Relaxed structures from a DFT study of an O vacancy near the interface of orthorhombic HfO2(100) on amorphous SiO2

They can include metastable forms and reference structures, such as a clean host or a free molecule. Learned potentials proposed many of the starting structures, and made any amorphous part.

A periodic cell (Hf100O347Si74, charge +1, net moment 1 μB), relaxed in HSE06:
521
Lattice="11.312 11.2991 0 -11.2096 11.2991 0 0 0 25.829" pbc="T T T"
O -1.612 7.984 0.011
O -0.096 10.235 0.04
O -1.572 19.28 0.01
O -0.034 21.529 0.04
O -4.442 12.308 0.112
O 2.87 6.016 0.221
O -6.332 7.639 0.209
O 4.936 7.7 0.214
O -4.021 8.818 0.241
O 6.764 12.392 0.151
O 2.914 17.317 0.171
O 0.319 6.754 0.344
O 7.238 8.867 0.26
O -1.925 13.225 0.29
O 9.324 13.212 0.282
O 0.371 18.061 0.328
O -8.798 10.935 0.383
O 2.441 10.935 0.38
O 4.915 15.452 0.424
O -6.332 15.443 0.706
Hf -2.203 4.121 0.94
Hf 1.048 4.931 0.915
Hf 2.451 13.149 0.937
Hf -8.805 13.151 0.946
Hf -2.146 15.422 0.939
Hf 1.131 16.258 0.943
Hf -7.712 9.297 1.081
Hf 3.543 9.33 1.098
Hf 0.002 8.582 1.186
Hf 0.048 19.877 1.188
Hf 4.634 5.981 1.315
Hf -4.428 10.622 1.267
Hf 6.809 10.705 1.26
Hf -5.278 13.959 1.291
Hf 4.671 17.18 1.287
Hf -3.055 7.379 1.403
Hf -0.779 11.916 1.432
Hf 10.476 11.914 1.421
Hf 5.927 14.099 1.352
Hf -3.012 18.703 1.401
O -2.478 10.705 1.744
O 8.76 10.717 1.748
O -0.411 3.697 1.832
O -6.987 12.887 1.794
O 4.269 12.91 1.784
O -0.362 15.02 1.845
O -4.704 6.199 1.881
O 1.857 8.431 1.913
O -4.647 17.495 1.921
O 1.905 19.739 1.899
O 0.945 1.106 2.442
O 2.005 3.43 2.424
O -5.95 10.066 2.405
O 5.32 10.061 2.401
O 7.722 14.629 2.414
O -3.663 14.688 2.424
O 2.055 14.71 2.42
O 0.989 12.404 2.451
O -2.398 5.599 2.567
O -7.103 7.89 2.636
O -1.355 7.903 2.556
O 4.157 7.886 2.628
O -2.329 16.9 2.572
O -1.318 19.215 2.552
O -0.256 10.197 2.673
O -4.725 12.308 2.69
O 6.511 12.324 2.72
O 3.281 16.877 2.67
O -0.213 21.501 2.668
O 3.435 5.545 2.809
O -3.783 8.688 2.947
O 0.788 17.428 2.942
O 0.784 6.09 2.955
O 7.487 8.645 2.986
O -8.241 10.69 3.033
O 3.02 10.684 3.007
O 5.349 15.3 3.032
O -1.495 1.625 3.104
O -1.469 12.962 3.086
Hf 0.234 2.83 3.601
Hf -4.226 5.102 3.64
Hf 2.427 7.295 3.623
Hf -6.611 11.817 3.598
Hf 4.646 11.819 3.598
Hf 0.312 14.151 3.603
Hf 2.479 18.605 3.611
Hf -2.01 9.665 3.708
Hf 9.247 9.669 3.712
Hf -4.084 16.457 3.686
Hf -0.975 6.275 4.008
Hf -5.626 8.566 3.959
Hf 5.645 8.566 3.963
Hf -9.999 10.838 3.975
Hf 1.266 10.841 3.977
Hf -3.296 13.115 4.021
Hf 7.967 13.114 4.015
Hf 3.475 15.363 4.012
Hf -0.909 17.594 4.015
Hf 3.32 4.03 4.089
O -0.96 4.224 4.51
O -5.444 6.513 4.477
O 5.835 6.509 4.484
O 1.268 8.746 4.508
O -3.18 11.073 4.521
O 8.07 11.066 4.524
O -7.748 13.251 4.468
O 3.533 13.269 4.453
O -0.907 15.534 4.517
O 1.299 20.052 4.501
O 0.508 1.285 5.013
O -1.724 8.079 5.036
O -6.211 10.324 5.016
O 5.044 10.319 5.012
O 0.555 12.592 5.008
O -3.938 14.877 5.036
O 7.326 14.863 5.049
O -1.672 19.382 5.046
O 2.794 17.111 5.114
O 1.646 3.528 5.227
O -2.812 5.812 5.189
O 2.698 5.807 5.161
O 3.936 8.04 5.229
O -7.327 8.057 5.234
O -0.576 10.34 5.242
O 1.722 14.843 5.204
O -2.752 17.12 5.199
O -0.535 21.642 5.247
O -5.053 12.603 5.288
O 6.205 12.6 5.298
O -6.531 15.549 5.646
O 0.155 6.511 5.729
O -4.323 8.804 5.66
O 6.927 8.804 5.673
O -8.816 11.039 5.723
O 2.46 11.052 5.706
O -2.087 13.33 5.746
O 9.179 13.328 5.747
O 4.707 15.556 5.713
O 0.232 17.817 5.726
Hf -2.198 4.078 6.281
Hf 4.552 6.322 6.264
Hf 0.073 8.599 6.257
Hf -4.434 10.855 6.264
Hf 6.823 10.861 6.267
Hf -8.929 13.067 6.285
Hf 2.345 13.098 6.26
Hf -2.127 15.372 6.291
Hf 4.608 17.626 6.265
Hf 0.127 19.905 6.26
Hf -3.173 7.401 6.579
Hf -7.623 9.64 6.605
Hf 3.634 9.64 6.601
Hf -0.889 11.931 6.598
Hf 10.361 11.929 6.602
Hf -3.124 18.714 6.593
Hf 1.339 5.123 6.683
Hf -5.374 14.168 6.653
Hf 5.882 14.172 6.652
Hf 1.418 16.417 6.652
O -4.86 6.21 7.1
O 1.914 8.519 7.125
O -4.81 17.506 7.097
O 1.966 19.824 7.13
O -0.375 3.961 7.168
O -2.62 10.792 7.154
O 8.636 10.787 7.16
O -7.099 13.047 7.173
O 4.161 13.038 7.174
O -0.308 15.261 7.159
O 0.815 1.131 7.585
O -1.399 7.933 7.624
O -5.866 10.208 7.632
O 5.392 10.204 7.631
O 0.881 12.436 7.574
O -1.345 19.232 7.628
O 3.153 5.632 7.688
O -3.601 14.729 7.692
O 7.658 14.729 7.699
O 3.201 16.945 7.679
O -2.518 5.67 7.812
O -6.996 7.948 7.834
O 4.265 7.941 7.825
O -0.265 10.178 7.794
O -2.463 16.968 7.81
O -0.216 21.474 7.801
O 1.973 3.375 7.914
O -4.713 12.462 7.929
O 6.547 12.456 7.937
O 2.037 14.68 7.904
O 0.766 6.247 8.345
O -3.761 8.533 8.313
O 7.501 8.529 8.319
O 0.821 17.538 8.337
O -1.527 1.738 8.413
O -8.193 10.791 8.356
O 3.068 10.774 8.353
O -1.468 13.044 8.403
O -5.976 15.245 8.39
O 5.29 15.241 8.41
Hf 0.174 2.868 8.934
Hf -4.34 5.197 8.89
Hf 2.505 7.404 8.864
Hf -2.07 9.7 8.856
Hf 9.193 9.702 8.864
Hf -6.484 11.939 8.934
Hf 4.773 11.937 8.931
Hf 0.24 14.17 8.926
Hf -4.287 16.496 8.887
Hf 2.552 18.7 8.863
Hf -10.04 10.777 9.14
Hf 1.221 10.78 9.133
Hf -1.098 6.397 9.172
Hf -1.036 17.694 9.168
Hf 3.411 4.021 9.333
Hf -5.577 8.669 9.275
Hf 5.68 8.67 9.274
Hf -3.306 13.213 9.327
Hf 7.948 13.215 9.331
Hf 3.467 15.32 9.334
O 1.209 8.731 9.639
O 1.258 20.028 9.643
O -5.584 6.576 9.669
O 5.678 6.575 9.665
O -0.986 4.332 9.814
O -0.933 15.627 9.807
O -3.023 11.216 9.93
O 8.236 11.215 9.937
O -7.692 13.249 9.967
O 3.567 13.249 9.964
O 0.63 1.217 10.089
O 0.681 12.517 10.083
O 2.719 5.814 10.236
O -1.701 8.138 10.211
O -6.116 10.434 10.22
O 5.141 10.432 10.223
O 2.774 17.113 10.236
O -1.647 19.435 10.212
O -0.595 10.34 10.33
O -0.544 21.639 10.336
O -2.882 5.951 10.372
O -3.933 14.999 10.376
O 7.326 15 10.383
O -2.829 17.248 10.367
O -7.389 8.168 10.505
O 3.872 8.166 10.496
O 1.599 3.529 10.597
O 6.207 12.749 10.586
O -5.05 12.75 10.581
O 1.65 14.828 10.592
O -4.287 8.92 10.938
O 6.973 8.919 10.935
O -0.001 6.542 10.999
O -6.57 15.591 11.021
O 4.687 15.591 11.03
O 0.052 17.838 10.998
O -2.153 2.198 11.129
O -9.006 10.812 11.096
O 2.255 10.814 11.091
O -2.101 13.496 11.124
Hf 4.443 6.38 11.413
Hf 0.125 8.633 11.416
Hf 4.494 17.682 11.417
Hf 0.174 19.931 11.42
Hf -2.255 4.259 11.475
Hf -9.044 12.847 11.49
Hf 2.217 12.847 11.486
Hf -2.201 15.557 11.468
Hf -4.553 10.925 11.636
Hf 6.708 10.925 11.637
Hf -1.258 11.707 11.653
Hf 9.999 11.707 11.658
Hf 1.23 5.253 11.832
Hf -3.057 7.535 11.822
Hf 1.284 16.551 11.833
Hf -3.006 18.831 11.817
O -4.9 6.341 12.134
Hf -5.318 14.339 12.078
Hf 5.942 14.339 12.082
O -4.849 17.635 12.13
O 1.821 8.207 12.264
Hf -7.924 9.47 12.292
Hf 3.34 9.471 12.282
O 1.868 19.506 12.272
O -0.445 3.976 12.491
O -0.394 15.274 12.489
O 0.285 1.476 12.59
O -2.824 11.044 12.553
O 8.434 11.044 12.558
O 0.338 12.776 12.585
O 3.012 5.784 12.801
O 3.061 17.089 12.805
O -1.392 8.159 12.858
O -0.299 10.284 12.904
O -7.744 12.29 12.927
O 3.519 12.293 12.922
O -1.343 19.455 12.859
O -0.253 21.582 12.908
O -2.502 5.786 12.957
O -6.091 10.354 13.044
O 5.169 10.353 13.042
O -2.45 17.083 12.952
O -6.656 7.718 13.136
O 4.605 7.717 13.126
O -5.129 12.558 13.084
O 6.132 12.558 13.088
O 1.898 3.267 13.23
O 1.951 14.569 13.227
O -3.754 15.088 13.187
O 7.507 15.09 13.191
Si 0.285 2.865 13.392
Si 0.34 14.164 13.39
Si -5.177 7.204 13.547
Si 6.084 7.201 13.541
O -3.988 8.243 13.521
O 7.272 8.241 13.516
O -6.676 14.7 13.548
O 4.587 14.704 13.553
Si -6.424 11.808 13.744
Si 4.835 11.807 13.743
O 0.809 5.828 13.75
O 0.858 17.127 13.751
Si -0.943 9.252 13.994
Si -0.898 20.55 13.996
Si -3.462 5.137 14.117
O 2.723 9.839 14.148
Si -3.41 16.436 14.112
O -8.541 9.838 14.159
Si 2.287 6.099 14.292
Si 2.334 17.402 14.296
Si 3.163 3.49 14.353
Si 3.215 14.793 14.354
O -4.799 5.985 14.588
O -4.749 17.281 14.583
O 0.33 8.694 14.798
O 0.373 19.996 14.805
O -0.253 2.677 14.851
O -0.19 13.971 14.851
O 2.894 4.863 15.146
Si 1.9 8.897 15.149
O -2.067 9.591 15.105
O 9.183 9.585 15.104
O 2.943 16.166 15.147
O 2.56 7.414 15.158
O 2.601 18.715 15.168
Si 1.943 20.2 15.16
O -6.446 11.975 15.369
O 4.81 11.97 15.368
O -8.365 13.625 15.436
O 2.898 13.63 15.436
O -2.528 16.277 15.449
O -2.581 4.972 15.454
O -10.829 11.592 15.964
O 0.437 11.584 15.972
Si -0.232 1.762 16.179
Si -0.181 13.052 16.177
Si -7.123 13.117 16.333
Si 4.14 13.117 16.331
O -1.773 7.339 16.412
O -1.718 18.639 16.42
O -1.74 12.861 16.549
O 5.076 14.449 16.496
O -6.2 14.458 16.5
Si -2.062 8.927 16.599
O 9.526 12.866 16.57
Si -2.018 20.226 16.6
Si -1.879 5.758 16.695
O 1.827 9.499 16.668
Si -1.828 17.056 16.696
O 1.863 20.806 16.678
O -0.485 5.005 17.033
O -0.439 16.294 17.032
Si 0.595 10.437 17.128
Si 0.63 21.75 17.128
O -3.759 14.38 17.239
O 0.548 2.625 17.298
O 0.59 13.91 17.306
O 7.51 14.372 17.268
O -3.483 9.138 17.4
O 7.769 9.129 17.402
O -0.814 9.639 17.37
O -0.78 20.953 17.371
Si -5.208 14.888 17.701
Si 6.055 14.885 17.705
O -7.539 12.677 17.841
O 3.717 12.682 17.837
Si -2.574 13.461 17.789
Si 8.703 13.465 17.818
Si -0.224 3.802 18.099
O -2.664 5.565 18.077
Si -0.187 15.089 18.098
O -5.146 16.455 18.122
O 6.115 16.457 18.111
O -2.614 16.862 18.077
O 0.943 11.237 18.493
O -10.356 11.274 18.485
O -3.222 12.242 18.61
O -1.578 3.09 18.667
O 8.074 12.245 18.652
O -1.547 14.378 18.653
Si -4.209 8.902 18.859
Si 7.062 8.898 18.87
Si -3.957 5.803 18.972
O -5.669 14.052 19.001
O 5.581 14.057 19.005
Si -3.902 17.098 18.98
O -5.825 9.038 19.139
O 5.45 9.048 19.165
O 0.646 4.311 19.331
O -3.975 7.372 19.268
O 7.284 7.366 19.279
Si -6.967 13.146 19.302
Si 4.283 13.15 19.301
O 0.676 15.595 19.337
O 1.24 6.884 19.677
O 1.282 18.17 19.663
O -3.508 9.943 19.88
O 7.791 9.925 19.883
Si 0.317 10.914 19.945
Si -2.805 11.39 19.909
Si 0.379 22.216 19.949
O -1.229 11.252 19.959
Si 8.47 11.382 19.951
O 0.503 9.339 20.126
O 10.048 11.271 20.053
O -6.497 11.849 20.113
O 4.75 11.849 20.11
O 0.562 20.635 20.063
O -7.927 13.959 20.344
O 3.321 13.96 20.341
O -3.824 5.059 20.392
Si 1.149 5.418 20.356
O -8.209 8.696 20.359
O 3.057 8.716 20.358
O -3.76 16.358 20.402
Si 1.182 16.709 20.353
Si 1.571 19.501 20.54
Si 1.534 8.21 20.562
Si -6.604 8.764 20.556
Si 4.66 8.78 20.576
O 2.629 5.095 20.881
O 2.658 16.389 20.885
O -10.192 11.724 21.118
O 0.996 11.762 21.121
O -3.215 12.235 21.199
O 8.001 12.189 21.242
O -6.138 15.649 21.18
O 5.107 15.65 21.178
O -6.106 7.419 21.311
O 5.139 7.432 21.342
Si 3.56 3.9 21.383
Si 3.595 15.197 21.385
O 0.2 5.489 21.671
O -6.229 9.895 21.657
O 5.025 9.914 21.677
Si -6.513 11.47 21.687
Si 4.714 11.486 21.688
Si -4.643 15.922 21.676
Si 6.606 15.916 21.665
O 0.222 16.795 21.659
O 1.121 7.893 22.101
O 1.117 19.211 22.072
O 7.249 14.563 22.243
O 3.286 11.755 22.329
O -4.008 14.569 22.266
O -7.924 11.754 22.364
Si -3.958 12.971 22.385
Si 7.263 12.969 22.404
Si -9.5 11.946 22.539
Si 1.716 11.971 22.531
O -5.431 12.33 22.521
O 5.774 12.365 22.531
O -4.795 5.767 22.805
Si 0.471 6.593 22.829
O -4.741 17.075 22.815
Si 0.492 17.904 22.812
Si -5.827 7.016 22.854
Si 5.436 7.026 22.88
O 3.361 3.669 22.983
O 3.395 14.965 22.983
O 1.402 2.114 23.149
O 1.414 13.439 23.141
O 1.229 10.888 23.646
O 4.112 17.994 23.63
O 4.081 6.684 23.682
O -0.895 6.768 23.665
O -5.115 8.217 23.705
O 6.152 8.235 23.718
O -10 10.87 23.653
O -3.08 12.698 23.727
O -0.87 18.059 23.663
O 8.121 12.708 23.758
O 1.609 6.187 23.892
O 1.643 17.511 23.86
Si 2.523 2.845 24.099
Si 2.545 14.152 24.098
Si 2.858 18.253 24.649
Si 2.81 6.949 24.684
O 3.352 13.052 24.939
O -7.848 13.084 24.965
Si -1.125 6.439 25.247
O 2.625 8.474 25.18
Si -5.401 8.665 25.209
Si 5.868 8.722 25.211
Si -10.101 11.066 25.233
Si 1.141 11.078 25.227
Si -3.269 13.191 25.22
Si 7.953 13.228 25.247
Si -1.081 17.734 25.248
O 2.69 19.778 25.158
O 1.87 3.575 25.455
O -0.645 4.781 25.484
O 1.91 14.881 25.464
O -0.603 16.084 25.502
O -6.057 10.088 25.623
O 5.201 10.14 25.613
O -3.814 14.671 25.593
O 7.462 14.726 25.609
O 0.602 1.235 25.75
O -2.666 5.898 25.797
O 0.632 12.54 25.755
O -2.631 17.192 25.807
